Computed values

Calculations on the reaction Ru(dmpd)2* → Ru(CH3C(CH)CHC(CH2)CH3)(dmpd)* + H* on Ru(0001) precovered with 7.5 NH per nm² (1.59 nm² cell, dmpd: 2,4-dimethylpentadienyl) with optB88-vdW//rev-vdW-DF2 (remark: the same calculation in rev-vdW-DF2 missed its lab check on clean surfaces' barriers; the layer has a lower arrangement that the search missed) yield an E_TS relative to the gas-phase reactant of 0.32 eV.